Computed values

Q: What does transition-state theory on rev-vdW-DF2//r2SCAN+rVV10 give for the reaction Hthd → thd* + H* (by O-H scission, opening one of the surface's Si-O bonds; Hthd = 2,2,6,6-tetramethyl-3,5-heptanedione (enol)) on amorphous SiO₂ with a methylated surface, used as a model of SiOCH, having 2.8 Si-CH₃ and 1.4 OH per square nanometer (1.45 nm² cell, gas at 10 Pa) (remark: this method missed its lab check on sticking probabilities; one patch of a glass that a learned potential made; the product can fall back, so it assumes a further step that takes 1 s; the slab may have a lower form; with estimated vibrations)?
A: The common logarithm of the net per-site reaction rate in s⁻¹ at 150 °C, competition from other reactions ignored is -20.6, the common logarithm of the net per-site reaction rate in s⁻¹ at 250 °C, competition from other reactions ignored is -19.7, the common logarithm of the net per-site reaction rate in s⁻¹ at 350 °C, competition from other reactions ignored is -19.2 and the common logarithm of the net per-site reaction rate in s⁻¹ at 450 °C, competition from other reactions ignored is -18.7.

Q: What does LAK ΔSCF on r2SCAN geometries give for a Hf atom (bonded to 7 O at 2.17 to 2.32 Å and 1 N at 2.39 Å; 2.7 Å into the amorphous HfO2 from the electrode's outer plane) in a stack of amorphous HfO₂ sandwiched between TaN(001) electrodes (remark: atoms' shifts narrowly missed their lab check; one small model of the interface; the oxide's binding energies are probably too high)?
A: The Hf 4f core-level shift relative to the free HfF₄ molecule (solid BE from EF, molecular BE from E_vac) is -8.54 eV.

Task: estimate the r2SCAN-D4//PBE0-D3(BJ) result for the gas-phase reaction HfH(NMe2)3 → HfH(NMe2)2 + NMe2 (remark: not checked against measurements).
Answer: bond-breaking enthalpy at 298 K 384.0 kJ mol⁻¹

Task: estimate the DFT-HSE06 result for Al on Zn's site with added H near the interface of amorphous HfO2 on amorphous InGaZn4O7 (0.1 Å into the amorphous InGaZn4O7 from interface 1) (remark: one site in one model; shallow levels aren't counted).
Answer: q for E_VBM ≤ EF ≤ E_CBM in a-InGaZn₄O₇ 2 e

Task: estimate the DFT-r2SCAN result for a Zn atom (neighbours O at 1.98, 1.99 and 2.00 Å; H at 1.60 Å; nearest metal Zn at 2.75 Å; 1.6 Å from the defect) at an O vacancy holding one H (charge -1; as H on metal; the missing O was bonded to 1 Ga and 3 Zn; nearest metals Zn at 1.8 Å, Zn at 1.9 Å, Zn at 2.0 Å, Ga at 3.0 Å and In at 3.3 Å) in a-InGaZnO₄ (remark: not checked against measurements; a learned potential made the glass; it may ionize in a larger cell; metals trap two of the electrons, and in HSE06 such forms are almost never as stable as charge +1; without the cell's charged background, about 0.2 eV higher per unit of positive charge; with the core hole its sign may differ).
Answer: Zn 1s BE shift (initial state only) vs. mean Zn BE of the defect-free film 0.64 eV and Zn 1s binding energy shift without final-state effects, relative to the same atom in the absence of the defect 0.45 eV

Task: estimate the CCSD(T)//ωB97X-D3(BJ) result for the removal of one bromine atom from an isolated CrO₂Br molecule to leave CrO₂ (remark: not checked against measurements; some of this molecule's thresholds have a large triples correction; spin-contaminated).
Answer: energy required to break the bond at T = 0 K 3.07 eV

Q: What does DFT-r2SCAN give for BaTiO₃ (P4mm) (tetragonal perovskite structure, in tension along [001], other stresses relaxed) (remark: in r2SCAN the structure is unstable, or nearly so, even before it's strained; the structure may change to another form before the highest stress)?
A: The dilatation at 12.5% applied strain in tension is 7.2 %, the dilatation at 15% applied strain in tension is 8.6 %, the dilatation at 17.5% applied strain in tension is 9.9 %, the dilatation at 20% applied strain in tension is 11.2 %, the dilatation at 22.5% applied strain in tension is 12.5 % and the dilatation at 25% applied strain in tension is 13.8 %.

Q: What does LAK on r2SCAN geometries give for an O atom (bonded to 1 In and 2 Ga at 1.88 to 2.12 Å) in amorphous In-Ga-Zn oxide (In:Ga:Zn = 2:2:1) (defect-free, quenched sample 7) (remark: such values missed their lab check; a learned potential made the glass)?
A: The ¹⁷O NMR quadrupolar coupling parameter C_Q is 4.95 MHz.

Q: What does DFT-r2SCAN give for an O vacancy holding two H in amorphous In-Ga-Zn oxide (In:Ga:Zn = 3:1:1) (mean over sites, Fermi level at the conduction band minimum, against ½O2 and ½H2) (remark: a learned potential made the glass; not checked against measurements)?
A: The E_f (q = +2) is 1.97 eV and the E_f (q = 0) is 3.95 eV.

Q: What does r2SCAN+rVV10 give for a freestanding (100)-oriented nonpolar Pbcn Hf₀.₅Zr₀.₅O₂ thin film with a thickness of 6 cation layers (indexed on a 4.9 × 5.7 × 5.2 Å cell, Hf and Zr in alternate planes, in-plane lattice relaxed, with areas as cut, bare) (remark: this method missed its lab check)?
A: The (d_1,2 − d_bulk)/d_bulk for cation planes numbered from the surface (mean over both sides of the slab) is -2.9 %, the (d_2,3 − d_bulk)/d_bulk for cation planes numbered from the surface (mean over both sides of the slab) is -2.6 % and the (d_3,4 − d_bulk)/d_bulk for cation planes numbered from the surface (mean over both sides of the slab) is -2.7 %.

Task: estimate the DFT-r2SCAN result for Ni on the Hf site (NiHf) in monoclinic HfO₂ (net spin 2 μB at charge -2 and 1 μB at charge -3) (remark: from an extrapolated curve; such values missed their lab check).
Answer: lattice relaxation energy in charge state -3, starting from the relaxed structure of charge state -2 1.50 eV

Q: What does DFT-r2SCAN give for an unsupported 1.04-nm-thick nanosheet with (100) faces, made of RuAl (Pm3̄m) (7 atomic layers, both faces Al-terminated, with 5.6 O atoms/nm² adsorbed in an ordered layer on the top face, 300 K, current along [010], by projection on atomic spheres)?
A: The fraction of the ballistic conductance carried by layer 6 from the top (Ru) is 15.7 % and the fraction of the ballistic conductance carried by layer 7 from the top (Al) is 1.0 %.

Task: estimate the RPBE//rev-vdW-DF2 result for adsorbed SiF₃N(CH₃)₂ on Co/Si-terminated CoSi(100) (remark: the same calculation in rev-vdW-DF2 missed its lab check).
Answer: adsorption energy (negative values indicate binding) 0.24 eV and E_f vs. CH₄(g), NH₃(g), SiH₄(g), HF(g) and H₂(g) -1.41 eV

Task: estimate the DFT-r2SCAN result for an O atom (bonded to 4 In; 2.88 Å from the defect) at an O vacancy holding one H (charge +1; as H on metal; the missing O was bonded to 3 In; nearest metals In at 2.3 Å, In at 2.7 Å, In at 2.8 Å, In at 2.8 Å and In at 3.6 Å) in amorphous In2O3 (remark: not checked against measurements; a learned potential made the glass; without the cell's charged background, about 0.2 eV higher per unit of positive charge; with the core hole its sign may differ).
Answer: O 1s BE shift (initial state only) vs. mean O BE of the defect-free film -0.02 eV and O 1s binding energy shift without final-state effects, relative to the same atom in the absence of the defect 0.17 eV

Task: estimate the ωB97X-D3(BJ) result for the reactant complex of the gas-phase reaction Mo(CO)5 + SiF(OH)(OSiH3)2 → MoH(OSiF(OSiH3)2)(CO)5 (singlet; second reactant: a molecular model of a silanol beside a fluoride; surface modeled: silica).
Answer: molar entropy at 298 K and 1 bar referenced to the isolated reactants -201.6 J/(mol K) and sum of Hirshfeld charges on the atoms of the first reactant -0.10 e

Q: What does DFT-r2SCAN give for ZnO in the P63mc structure containing 8.8×10²⁰ aluminum impurities per cubic centimeter on 2.08% of the zinc lattice positions (periodic array of neutral dopants, at the undoped r2SCAN lattice, no spin-orbit coupling) (remark: the same calculation in HSE06 missed its lab check)?
A: The c-axis electron conductivity mass of the pristine host under equivalent rigid-band n-type doping is 0.425 m₀ and the basal-plane (⊥ c) electron conductivity mass of the pristine host under equivalent rigid-band n-type doping is 0.444 m₀.